sinoite (disilicon dinitride oxide), Zn dopant on a Si site, charge +1, spin 3/2, about C1 symmetry, nucleus: N with 2 Si at 1.74 to 1.75 Å and 1 Zn at 1.97 Å, with the most spin, mean of 2 alike / PBEsol on HSE06 geometries (remark: not fully relaxed) / isotropic ¹⁴N hfcc: 7.15 MHz / dipolar hyperfine coupling T of ¹⁴N (A∥ = A_iso + 2T): 8.67 MHz / ¹⁴N quadrupole coupling constant e²qQ/h: 2.80 MHz / net spin within the atom's Voronoi cell: 0.632 electrons
InGaZnO4 with an amorphous structure, Ga atom (bonded to 5 O; 3.92 Å from the defect) at an O vacancy holding one H (charge -1; as H on metal; the missing O was bonded to 2 Ga and 1 Zn; nearest metals Ga at 1.6 Å, Zn at 1.6 Å, Ga at 1.9 Å, Zn at 3.6 Å and Ga at 3.8 Å) / r²SCAN (remark: not checked against measurements; a learned potential made the glass; metals trap two of the electrons, and in HSE06 such forms are almost never as stable as charge +1; includes a lasting rearrangement of the glass; without the cell's charged background, about 0.2 eV higher per unit of positive charge; with the core hole its sign may differ) / Ga 1s binding energy shift without final-state effects, relative to the Ga average in the defect-free film: 0.40 eV / change in the atom's initial-state Ga 1s binding energy on introducing the defect: -0.09 eV